Calculated properties

| formula | symmetry | case | method | strain energy [meV/atom] | axial stress under uniaxial loading (tensile positive) [GPa] |
|---|---|---|---|---|---|
| trigonal In2AlGaN4 | #156 | +1.6% uniaxial strain along [11-20], other dimensions held | SevenNet-l3i5 (machine-learned potential) | 2.536 | 3.698 |